Calculated properties

At the r²SCAN level, KLaTc2O6 (space group P63/mmc) shows a largest site-resolved magnetic moment of 1.14 μ_B, a μ0M of 0.00 T and an energy gain of the FM state over the most stable alternative spin configuration of -346 meV per magnetic atom.

At the r²SCAN+U level, MgNiO2 (space group P2/m) shows a largest site-resolved magnetic moment of 1.70 μ_B, a μ0M of 0.00 T and an energy gain of the FM state over the most stable alternative spin configuration of -8 meV per magnetic atom.

According to r²SCAN+rVV10, Mg3NiO4 (space group Pm-3m) has a largest site-resolved magnetic moment of 1.55 μ_B, a μ0M of 0.00 T and an energy gain of the FM state over the most stable alternative spin configuration of -215 meV per magnetic atom.

At the r²SCAN level, Sr2FeInO5 (space group Ima2) shows a largest site-resolved magnetic moment of 3.75 μ_B, a μ0M of 0.00 T and an energy gain of the FM state over the most stable alternative spin configuration of -197 meV per magnetic atom.

At the r²SCAN level, Sr2FeAsO6 (space group Fm-3m) shows a largest site-resolved magnetic moment of 3.86 μ_B, a μ0M of 0.00 T and an energy gain of the FM state over the most stable alternative spin configuration of -83 meV per magnetic atom.

According to r²SCAN, URuRhZn (space group P4/nmm) has a largest site-resolved magnetic moment of 1.71 μ_B, a μ0M of 0.30 T, a magnitude of the spin polarisation P at the Fermi energy of 44 % and an energy gain of the FM state over the most stable alternative spin configuration of 65.3 meV per magnetic atom.

At the r²SCAN+rVV10 level, LiEuCl3 (space group R3c) shows a largest site-resolved magnetic moment of 6.87 μ_B, a μ0M of 0.70 T and an energy gain of the FM state over the most stable alternative spin configuration of 1 meV per magnetic atom.

According to r²SCAN, LaMn2C2 (space group I4/mmm) has a largest site-resolved magnetic moment of 1.71 μ_B, a μ0M of 0.57 T, a magnitude of the spin polarisation P at the Fermi energy of 39 % and an energy gain of the FM state over the most stable alternative spin configuration of 26 meV per magnetic atom.

According to GGA-PBE, CsCrCl3 (space group C2/c) has a largest site-resolved magnetic moment of 3.30 μ_B, a μ0M of 0.00 T and an energy gain of the FM state over the most stable alternative spin configuration of -57 meV per magnetic atom. As measured, CsCrCl3 (phase not stated) has an ordered moment of 3.2 μB (for Cr, neutron diffraction).

At the r²SCAN level, Gd2SnGe2 (space group P4/mbm) shows a largest site-resolved magnetic moment of 7.15 μ_B, a μ0M of 0.00 T, a magnitude of the spin polarisation P at the Fermi energy of 0.0 % and an energy gain of the FM state over the most stable alternative spin configuration of -35.5 meV per magnetic atom.

According to r²SCAN+rVV10, Ag2WBr6 (space group C2/m) (remark: the magnetic order is undecided) has a largest site-resolved magnetic moment of 1.34 μ_B, a μ0M of 0.09 T, a magnitude of the spin polarisation P at the Fermi energy of 85 % and an energy gain of the FM state over the most stable alternative spin configuration of 3 meV per magnetic atom.

According to r²SCAN, Mg2ScCr3O8 (space group C2) has a largest site-resolved magnetic moment of 2.42 μ_B, a μ0M of 0.00 T and an energy gain of the FM state over the most stable alternative spin configuration of -27 meV per magnetic atom.

At the r²SCAN level, RbCoS2 (space group I-42d) shows a largest site-resolved magnetic moment of 1.77 μ_B, a μ0M of 0.00 T, a magnitude of the spin polarisation P at the Fermi energy of 0.0 % and an energy gain of the FM state over the most stable alternative spin configuration of -148 meV per magnetic atom.

According to GGA-PBE, Cs5GdO4 (space group Cm) has a largest site-resolved magnetic moment of 6.73 μ_B, a μ0M of 0.27 T and an energy gain of the FM state over the most stable alternative spin configuration of 0.0 meV per magnetic atom.

At the r²SCAN+rVV10 level, NaNi2TeO6 (space group R3) shows a largest site-resolved magnetic moment of 1.62 μ_B and a μ0M of 0.00 T.

According to r²SCAN+U, Sr2MgMnO5 (space group Amm2) has a largest site-resolved magnetic moment of 2.49 μ_B, a μ0M of 0.00 T and an energy gain of the FM state over the most stable alternative spin configuration of -2.7 meV per magnetic atom.

According to r²SCAN+U, Sr4Mn2O7 (space group Amm2) (remark: the magnetic order is undecided) has a largest site-resolved magnetic moment of 3.29 μ_B, a μ0M of 0.49 T, a magnitude of the spin polarisation P at the Fermi energy of 100 % and an energy gain of the FM state over the most stable alternative spin configuration of 0.6 meV per magnetic atom.

At the r²SCAN+U level, LiNiVF7 (space group P-1) shows a largest site-resolved magnetic moment of 1.73 μ_B, a μ0M of 0.00 T and an energy gain of the FM state over the most stable alternative spin configuration of -7 meV per magnetic atom.

According to r²SCAN, EuSi (space group Cmcm) has a largest site-resolved magnetic moment of 6.82 μ_B, a μ0M of 1.67 T, a magnitude of the spin polarisation P at the Fermi energy of 77 % and an energy gain of the FM state over the most stable alternative spin configuration of 15 meV per magnetic atom.

According to r²SCAN, Co3Ga (space group Pm-3m) has a largest site-resolved magnetic moment of 1.79 μ_B, a μ0M of 1.25 T and a magnitude of the spin polarisation P at the Fermi energy of 67 %.

According to r²SCAN, MgZr2Hg3 (space group P4/mmm) has a largest site-resolved magnetic moment of 0.19 μ_B, a μ0M of 0.00 T, a magnitude of the spin polarisation P at the Fermi energy of 0.0 % and an energy gain of the FM state over the most stable alternative spin configuration of -1 meV per magnetic atom.

According to r²SCAN+rVV10, NpPd2Te (space group Fm-3m) has a largest site-resolved magnetic moment of 3.64 μ_B, a μ0M of 0.00 T and a magnitude of the spin polarisation P at the Fermi energy of 0.0 %.

At the r²SCAN level, CaYCo10 (space group P6/mmm) shows a largest site-resolved magnetic moment of 1.96 μ_B, a μ0M of 1.16 T and a magnitude of the spin polarisation P at the Fermi energy of 71 %.

According to r²SCAN, Ba3Ir2O9 (space group R-3m) has a largest site-resolved magnetic moment of 0.92 μ_B, a μ0M of 0.00 T and an energy gain of the FM state over the most stable alternative spin configuration of -139.1 meV per magnetic atom.

At the r²SCAN level, Rb2CaCuF6 (space group P4/mmm) (remark: the magnetic order is undecided) shows a largest site-resolved magnetic moment of 0.80 μ_B, a μ0M of 0.00 T and an energy gain of the FM state over the most stable alternative spin configuration of 0.0 meV per magnetic atom.

According to r²SCAN, CeCoGe2 (space group Cmcm) has a largest site-resolved magnetic moment of 0.84 μ_B, a μ0M of 0.00 T, a magnitude of the spin polarisation P at the Fermi energy of 0.0 % and an energy gain of the FM state over the most stable alternative spin configuration of -16 meV per magnetic atom.

At the r²SCAN level, Tl3CrO3 (space group P63/m) shows a largest site-resolved magnetic moment of 2.30 μ_B, a μ0M of 0.00 T and an energy gain of the FM state over the most stable alternative spin configuration of -178 meV per magnetic atom.

According to r²SCAN+U, LaCrSbO6 (space group P2/c) (remark: the magnetic order is undecided) has a largest site-resolved magnetic moment of 1.71 μ_B, a μ0M of 0.19 T and an energy gain of the FM state over the most stable alternative spin configuration of 0.0 meV per magnetic atom.

At the r²SCAN level, YbMnZnSb2 (space group P3m1) shows a largest site-resolved magnetic moment of 4.18 μ_B, a μ0M of 0.00 T, a magnitude of the spin polarisation P at the Fermi energy of 0.0 % and an energy gain of the FM state over the most stable alternative spin configuration of -90.1 meV per magnetic atom.

According to PBE+U, Rb2Mn2O3(SeO3)2 (space group R3m) has a largest site-resolved magnetic moment of 2.74 μ_B, a μ0M of 0.00 T and an energy gain of the FM state over the most stable alternative spin configuration of -27 meV per magnetic atom.

At the r²SCAN level, CaFeAs2 (space group P21/m) shows a largest site-resolved magnetic moment of 2.86 μ_B, a μ0M of 0.00 T and an energy gain of the FM state over the most stable alternative spin configuration of -238 meV per magnetic atom.

According to r²SCAN+U, KMoO2 (space group R-3m) has a largest site-resolved magnetic moment of 1.78 μ_B, a μ0M of 0.00 T and an energy gain of the FM state over the most stable alternative spin configuration of -61 meV per magnetic atom.